Simulation summary

formula; case; theory; remark; result
InGaZnO4 with an amorphous structure; non-defective; LAK on r²SCAN geometries; "such values missed their lab check; a learned potential made the glass"; "site-averaged absolute NQCC (C_Q) of O-17, mean across 8 quenched structures 3.39 MHz; ¹⁷O ⟨abs(C_Q)⟩ (min over 8 quenched cells) 3.08 MHz; upper end of the range of mean ¹⁷O C_Q magnitudes across 8 quenched samples 3.61 MHz; scatter (1σ) of the mean size of the quadrupole coupling C_Q of ¹⁷O (over 8 quenched samples) 0.16 MHz; mean size of the quadrupole coupling C_Q of ⁶⁷Zn (mean over 8 quenched samples) 22.6 MHz; mean size of the quadrupole coupling C_Q of ⁶⁷Zn (lowest of 8 quenched samples) 19.8 MHz"
amorphous In-Ga-Zn-O (In:Ga:Zn = 1:1:2); non-defective; HSE06 on r²SCAN geometries; "such values missed their lab check; a learned potential made the glass"; "site-averaged absolute NQCC (C_Q) of O-17, mean across 6 quenched structures 3.66 MHz; ¹⁷O ⟨abs(C_Q)⟩ (min over 6 quenched cells) 3.43 MHz; upper end of the range of mean ¹⁷O C_Q magnitudes across 6 quenched samples 3.82 MHz; scatter (1σ) of the mean size of the quadrupole coupling C_Q of ¹⁷O (over 6 quenched samples) 0.13 MHz; mean size of the quadrupole coupling C_Q of ⁶⁷Zn (mean over 6 quenched samples) 22.7 MHz; mean size of the quadrupole coupling C_Q of ⁶⁷Zn (lowest of 6 quenched samples) 20.7 MHz"
amorphous In-Ga-Zn-O (In:Ga:Zn = 4:2:3); 96 O atoms, non-defective cell, melt-quench realization 2; LAK on r²SCAN geometries; "such values missed their lab check; a learned potential made the glass"; "mean absolute C_Q(¹⁷O) (all sites) 3.38 MHz; average magnitude of C_Q(¹⁷O) for the 40 O atoms bonded to 3 metals 4.56 MHz; average magnitude of C_Q(¹⁷O) for the 56 O atoms bonded to 4 metals 2.55 MHz"
amorphous In-Ga-Zn oxide (In:Ga:Zn = 1:3:2); 96 O atoms, defect-free, quenched sample 1; HSE06 on r²SCAN geometries; "such values missed their lab check; a learned potential made the glass"; "mean absolute C_Q(¹⁷O) (all sites) 4.41 MHz; average magnitude of C_Q(¹⁷O) for the 68 O atoms bonded to 3 metals 5.07 MHz; average magnitude of C_Q(¹⁷O) for the 28 O atoms bonded to 4 metals 2.82 MHz"
amorphous In2O3; 108 O atoms, defect-free, quenched sample 1; r²SCAN with semicore states; "such values missed their lab check; a learned potential made the glass"; "mean absolute C_Q(¹⁷O) (all sites) 3.06 MHz; average magnitude of C_Q(¹⁷O) for the 36 O atoms bonded to 3 metals 4.31 MHz; average magnitude of C_Q(¹⁷O) for the 72 O atoms bonded to 4 metals 2.43 MHz"
amorphous In-Ga-Zn-O (In:Ga:Zn = 2:2:1); 98 O atoms, non-defective cell, melt-quench realization 2; HSE06 on r²SCAN geometries; "such values missed their lab check; a learned potential made the glass"; "mean absolute C_Q(¹⁷O) (all sites) 4.22 MHz; average magnitude of C_Q(¹⁷O) for the 65 O atoms bonded to 3 metals 5.05 MHz; average magnitude of C_Q(¹⁷O) for the 31 O atoms bonded to 4 metals 2.61 MHz"